First-principles data

orthorhombic O8 Pb1 Si1 Sn5 (Imm2); GGA-PBEsol (remark: doubtful: the cell and its end members may not have kept one structure); energy of mixing from Sn6SiO8 and Pb6SiO8 in the F-43m structure: -8.076 meV/atom